With DFT (r2SCAN), we obtain for IrFr5O6 in #12 a states at Fermi level with spin-orbit coupling of 0.32 per eV per atom.

With DFT (r2SCAN), we obtain for IrPdKO6 in #149 a states at Fermi level with spin-orbit coupling of 0.35 per eV per atom.

With DFT (r2SCAN), we obtain for RhOsCe2As2O2 in #115 a states at Fermi level with spin-orbit coupling of 0.49 per eV per atom.

With DFT (r2SCAN), we obtain for Rb3K2IrO6 in C2/m a states at Fermi level with spin-orbit coupling of 0.27 per eV per atom.

Calculations on SrGa2Bi2 in P2/m with r²SCAN+rVV10 yield a states at Fermi level with spin-orbit coupling of 0.007 per eV per atom.